SrCd2TeO6 (No. 148); optPBE-vdW; shear modulus (Hill average) 53.87 GPa; Young's modulus (Hill average) 138.5 GPa; elastic constant C11 198.6 GPa; elastic constant C12 83.31 GPa; elastic constant C13 62.93 GPa